Simulation summary

[r2SCAN meta-GGA] interstitial N at the coincidence interface of NiAl(110) with N-terminated wurtzite AlN(000-1), areal solute density 1/0.93 nm⁻², commensurate 8:11 surface cells, θ = 12.4°, ε(AlN) = 3.7%, -2.7% (remark: not checked against measurements; an idealized interface, with no sites tried inside the AlN; on the faces it's nearly two separate defects; the conductor would break within itself first; includes a transfer of charge that parted faces wouldn't have): fracture-surface segregation energy of an interstitial solute relative to bulk NiAl, solute on the AlN side (negative if bound) = -1.54 eV
[r2SCAN molecular dynamics] Si0.5Ge0.5(100)-(2×1), with one H on each dimer atom, then modified (added O: 3.3 per nm²), recoil ejection of SiHO from the surface, kick along the outward normal to the group SiHO as a whole with ligands that it shared with its neighbours, which has 1 Si-Ge, 1 Si-O and 1 O-Si bonds to the surface and whose Si lies 1.36 Å below the highest atom, 1.22 nm² cell at 0 K, one trajectory after a recoil of 11.79 eV: net potential-energy increase ΔEp after 7.86 fs = 2.61 eV, net potential-energy increase ΔEp after 16.75 fs = 5.54 eV, net potential-energy increase ΔEp after 28.75 fs = 7.35 eV, net potential-energy increase ΔEp after 43.75 fs = 8.47 eV, net potential-energy increase ΔEp after 63.25 fs = 8.81 eV, net potential-energy increase ΔEp after 88.75 fs = 8.01 eV
[TASK on r2SCAN geometries] cubic BN (F-43m) with O at 1.56% of the N positions and a dopant density of 1.3 × 10²¹ /cm³, neutral dopants in a periodic supercell, undoped r2SCAN lattice parameters, without SOC (remark: the same calculation in HSE06 missed its lab check; the Fermi level is uncertain): Fermi energy measured from the top of the valence band = 5.760 eV
[HISS] interstitial-type Li defect near the boundary of non-crystalline HfO₂ on non-crystalline In₃GaZn₂O₈, 0.3 Å into the amorphous In3GaZn2O8 from interface 2, bonded to 4 O + 1 Zn at charge +1 (remark: one site in one model; shallow levels aren't counted): Fermi-level-independent charge state in the band gap of amorphous In₃GaZn₂O₈ = 1 e